First-principles data

compound & symmetry & method & result \\
\hline
Th$_4$GeAsSe$_2$ & P2/m, #10 & r2SCAN+rVV10 & average atomic basin volume of thorium from Bader analysis 24.2 Å^3; average atomic basin volume of germanium from Bader analysis 30.0 Å^3; average atomic basin volume of arsenic from Bader analysis 29.6 Å^3; average atomic basin volume of selenium from Bader analysis 29.1 Å^3 \\
VRb$_5$O$_4$F$_2$ & Amm2, #38 & r2SCAN + SOC & energy separation of the spin-split valence bands 1 meV; conduction-band spin splitting Δ$_c$ 0.00 meV \\
ZnY$_4$PSe$_2$ & P2/m, #10 & r2SCAN & E$_{form}$ -1.57 eV/atom \\
Ga$_3$ZnPt$_{12}$ & P4/mmm, #123 & r2SCAN & 450 nm reflectance 65 %; 550 nm reflectance 64 %; 633 nm reflectance 60 %; 650 nm reflectance 59 % \\
AgInGeSe4 & I-4 & r2SCAN+rVV10 & average atomic basin volume of silver from Bader analysis 23.3 Å^3; average atomic basin volume of indium from Bader analysis 21.1 Å^3; average atomic basin volume of germanium from Bader analysis 15.9 Å^3; average atomic basin volume of selenium from Bader analysis 32.7 Å^3 \\
AlAuDy & Pnma, #62 & r2SCAN & optical dielectric constant (real part, 633 nm) -4.3; imaginary part of the relative permittivity at 633 nm 17 \\
InNb$_2$Ta$_3$ & C2/m, #12 & r2SCAN & DOS at E$_F$ 0.86 per eV per atom \\
Al$_2$PtPdSc$_2$Li$_2$ & P$\bar{4}$m2, #115 & r2SCAN & Al 3p orbital occupancy per atom 2.8; occupied Al 3p band center relative to the Fermi level -2.17 eV \\
Lu$_{13}$Gd$_3$O$_{24}$ & C2, #5 & r2SCAN shifted to the HSE06 gap & refractive index extrapolated to infinite wavelength 1.94; optical permittivity ε$_{opt}$ 3.75; index of refraction n for 589 nm light 1.96; long-wavelength Δn 0.002; birefringence at 589 nm 0.002; Abbe value 47 \\
Fe4Ni15Rh & P4/mmm & r2SCAN & principal component of the electric field gradient at the rhodium site -1.35 ×10²¹ V/m²; Rh-site field-gradient asymmetry parameter 0.00 \\
SnMgTe$_2$ & P3m1, #156 & r2SCAN+rVV10 & Pugh ratio (K/G) 2.72; speed of longitudinal sound waves 3.30 km/s; transverse speed of sound 1.64 km/s; mean acoustic wave velocity 1.84 km/s; Debye temperature θ$_D$ 169 K; amorphous limit of the lattice thermal conductivity 0.35 W m⁻¹ K⁻¹ \\
Al$_4$AgPd$_3$Sr$_2$ & P$\bar{4}$m2, #115 & r2SCAN & imaginary dielectric function ε$_2$ (interband only) at 0.5 eV 108; imaginary dielectric function ε$_2$ (interband only) at 0.75 eV 56; imaginary dielectric function ε$_2$ (interband only) at 1 eV 34; imaginary dielectric function ε$_2$ (interband only) at 1.25 eV 25; imaginary dielectric function ε$_2$ (interband only) at 1.5 eV 17; imaginary dielectric function ε$_2$ (interband only) at 2 eV 12 \\